Formula & Case & Theory & Remark & Result \\
\hline
dried amorphous SiO2, with strained, exposed Si and 1.4 free OH per nm² & reaction Mo(CO)6 → Mo(CO)5* + CO, 1.45 nm² cell & ωB97M-V//r²SCAN+rVV10 & r2SCAN+rVV10 missed its lab check on barriers; one patch of a glass that a learned potential made; the slab has a lower form & activation barrier from the adsorbed state 1.28 eV; TS energy relative to separated reactants 0.58 eV \\
stepped H-covered Si(001)-(2×1) with SB steps of the rebonded type & reaction Si3H8(g) + H* → SiH3* + Si2H6(g) (exchange with a surface group; the molecule's Si atom gives one of its own H atoms to the leaving group, and takes the surface's) at a surface Si atom that is rebonded to a step, surface cell area 4.73 nm² & HSE06-D3(BJ)//r²SCAN+rVV10 & not checked against measurements; a lower path may exist & activation energy from the adsorbed state 1.92 eV; transition state energy with respect to the isolated reactants 1.26 eV; activation energy of the reverse reaction starting from the adsorbed products 2.03 eV; max(Ej − Ei) over all states i and later states j of the reaction path, including the desorbed state 1.92 eV \\